Calculated properties

Task: estimate the HSE06 result for NbRu$_2$Ti (P4/mmm, No. 123).
Answer: electronic density of states near the Fermi level (within about 0.4 eV) 0.591 states/eV per atom

Q: What does PBEsol give for Au substituting for Pd in La5PdCu2 (Fmmm) (1 in 4)?
A: The electronic density of states near the Fermi level (within about 0.4 eV) is 1.264 states/eV per atom.

Task: estimate the r²SCAN result for a neutral Mg vacancy in MgLaSn (P63/mmc) (36-atom cell).
Answer: electronic density of states near the Fermi level (within about 0.4 eV) 0.368 states/eV per atom

Task: estimate the PBEsol result for the point defect Zn$_{Sn}$ (next to 6 Pd and 3 Pt) in PdPtSn (P-62m, No. 189) (site fraction 1/9).
Answer: electronic density of states near the Fermi level (within about 0.4 eV) 0.395 states/eV per atom

Q: What does vdW-DF2 give for a neutral Au-on-Sn antisite (8-fold site) in Ca3Au8Sn3 (P-1) (28-atom cell)?
A: The electronic density of states near the Fermi level (within about 0.4 eV) is 0.391 states/eV per atom.

Q: What does mBEEF give for the point defect Cd$_{Ga}$ in GaIr$_2$Zn (Fm-3m, No. 225) (site fraction 1/8)?
A: The electronic density of states near the Fermi level (within about 0.4 eV) is 0.362 states/eV per atom.

Task: estimate the r²SCAN+SOC result for TaNb2WC3 (R3m).
Answer: electronic density of states near the Fermi level (within about 0.4 eV) 0.404 states/eV per atom

Q: What does vdW-DF-C09 give for the point defect Ta$_{W}$ (site 2 of 2) in MoSe$_8$TiW$_2$ (Cm, No. 8) (site fraction 1/4)?
A: The electronic density of states near the Fermi level (within about 0.4 eV) is 0.491 states/eV per atom.

Task: estimate the HSE06 result for Ni$_3$Ta$_2$Zn (P6$_3$/mmc, No. 194).
Answer: electronic density of states near the Fermi level (within about 0.4 eV) 0.778 states/eV per atom

Task: estimate the PBEsol result for the point defect In$_{Ge}$ in Ge$_4$TaZr$_5$ (P4/m, No. 83) (site fraction 1/12).
Answer: electronic density of states near the Fermi level (within about 0.4 eV) 0.645 states/eV per atom

Q: What does HSEsol give for Pd$_5$Si (Cmcm, No. 63)?
A: The electronic density of states near the Fermi level (within about 0.4 eV) is 0.453 states/eV per atom.

Task: estimate the BEEF-vdW result for Pd2AuAgSn4 (P-3m1).
Answer: electronic density of states near the Fermi level (within about 0.4 eV) 0.411 states/eV per atom

Task: estimate the PBEsol result for La$_2$Ni$_3$PtSi$_4$ (P-4m2, No. 115).
Answer: electronic density of states near the Fermi level (within about 0.4 eV) 0.560 states/eV per atom

Q: What does PBEsol give for the point defect Nb$_{Sc}$ (next to 7 Ga) in Ga$_3$PdSc$_4$ (Pmm2, No. 25) (site fraction 1/16)?
A: The electronic density of states near the Fermi level (within about 0.4 eV) is 0.785 states/eV per atom.

Q: What does mBEEF give for the neutral point defect Vac$_{Ni}$ (site 4 of 4) in Ir$_3$Ni$_4$PtSi$_8$ (Pm, No. 6) (32-atom host supercell)?
A: The electronic density of states near the Fermi level (within about 0.4 eV) is 0.240 states/eV per atom.

Q: What does MS1 give for cubic Laves phase Cr$_2$Nb?
A: The electronic density of states near the Fermi level (within about 0.4 eV) is 0.999 states/eV per atom.

Task: estimate the PBEsol result for O$_2$W (Fddd, No. 70).
Answer: electronic density of states near the Fermi level (within about 0.4 eV) 0.288 states/eV per atom

Q: What does MGGAC give for Ti substituting for Zr in ZrNi3Si2 (P6/mmm) (1 in 6)?
A: The electronic density of states near the Fermi level (within about 0.4 eV) is 0.464 states/eV per atom, the degree of spin polarisation around E$_F$ is -2.26 %, the net spin magnetization integrated over the cell is 10.65 μB and the largest on-site spin moment is 1.031 μB.

Task: estimate the HSE06 result for Al$_2$NbRh (Cmmm, No. 65).
Answer: electronic density of states near the Fermi level (within about 0.4 eV) 0.277 states/eV per atom

Q: What does r²SCAN+D3(BJ)-ATM give for Ca$_3$Pd$_2$ (P4/mbm, No. 127)?
A: The electronic density of states near the Fermi level (within about 0.4 eV) is 0.417 states/eV per atom.

Q: What does HSE12s give for Ti6VRh5 (C2/m)?
A: The electronic density of states near the Fermi level (within about 0.4 eV) is 0.547 states/eV per atom.

Q: What does SOGGA11 give for the point defect Bi$_{Ta}$ in Pt$_3$S$_2$Se$_8$Ta$_2$ (P-1, No. 2) (site fraction 1/4)?
A: The electronic density of states near the Fermi level (within about 0.4 eV) is 0.215 states/eV per atom.

Task: estimate the HSE06 result for a neutral C vacancy in V2CS (R-3m) (28-atom cell).
Answer: electronic density of states near the Fermi level (within about 0.4 eV) 0.354 states/eV per atom

Task: estimate the PBEsol result for CaZn3RuO6 (R-3c) (remark: doubtful).
Answer: electronic density of states near the Fermi level (within about 0.4 eV) 0.287 states/eV per atom